[DD-PBE0 on HSE06 geometries] tetragonal SrTiO3, Ni-on-Ti substitution, charge -2, spin 1, about C4h symmetry, nucleus: Ni with 6 O at 2.04 Å, part of the defect and with the most spin (remark: transition-metal guests' couplings missed their lab check; much of the isotropic part may be the PAW potential's error; some of the distortion may be the host's own; the orbital term is left out, and may be large): isotropic ⁶¹Ni hyperfine coupling a = 70.0 MHz
[HSE06] rutile GeO2 in P42/mnm, Ni-on-Ge substitution, charge -2, spin 1, about D2h symmetry, nucleus: Ni with 6 O at 1.99 to 2.01 Å, part of the defect and with the most spin (remark: transition-metal guests' couplings missed their lab check; much of the isotropic part may be the PAW potential's error; the orbital term is left out, and may be large): isotropic ⁶¹Ni hyperfine coupling a = 72.7 MHz